Ba1 Sb1 in P63/mmc, hexagonal was studied in HSE06 (remark: doubtful: it includes the strain energy of another functional's geometry), where its energy relative to the P-62m structure equals 432.4 meV/atom.
Within PBEsol+D3(BJ), HgCu5 in P4/mmm (remark: doubtful: it includes the strain energy of another functional's geometry) is found to have an energy relative to the P-62m structure of 2.19 meV/atom.
Within WC, Ga1 Rh1 Zr1 in P63/mmc, hexagonal (remark: doubtful: it includes the strain energy of another functional's geometry) is found to have an energy relative to the P-62m structure of 59.69 meV/atom.
TiCoGe in P63/mmc was studied in WC (remark: doubtful: it includes the strain energy of another functional's geometry), where its energy relative to the P-62m structure equals 53.40 meV/atom.
Li1 Ni5 in R32, rhombohedral was studied in MS0 (remark: doubtful: it includes the strain energy of another functional's geometry), where its energy relative to the P-62m structure equals -28.45 meV/atom.
Within LDA, KS (dipotassium disulfide) in P63/mmc, hexagonal (starting from the NiAs-type structure) (remark: doubtful: it includes the strain energy of another functional's geometry) is found to have an energy relative to the P-62m structure of 579.5 meV/atom.
TiO (titanium monoxide) in Fm-3m, cubic was studied in HSE06 (remark: doubtful: it includes the strain energy of another functional's geometry), where its energy relative to the P-62m structure equals 394.0 meV/atom.